B$_{2}$KO$_{5}$TlZn (P$\bar{1}$) was studied in HSE, where its theoretical band gap equals 4.55 eV.
DyPaO4 (I41/amd) was studied in HSE (remark: 4f levels left out), where its theoretical band gap equals 4.46 eV.
Ca$_{2}$O$_{5}$Te (Pnma) was studied in r²SCAN, where its theoretical band gap equals 2.80 eV.
rhombohedral tungsten disulfide was studied in DD-r2SCANH with spin-orbit coupling, where its theoretical band gap equals 1.49 eV. Experimentally, it has an optical gap of 2.07 eV (3R).
Within HSE, ordered Ba$_{0.5}$Sr$_{0.5}$Te$_{0.5}$Se$_{0.5}$ (R3m) is found to have a theoretical band gap of 2.42 eV.
N$_{3}$O$_{6}$Sc$_{7}$ (P$\bar{3}$1m) was studied in HSE, where its theoretical band gap equals 3.02 eV.
Cu$_{6}$NiZn$_{8}$ (P$\bar{3}$m1) was studied in r²SCAN, where its theoretical band gap equals 0.00 eV.
Within HSE, K2HgSiTe4 (I-42m) is found to have a theoretical band gap of 1.40 eV.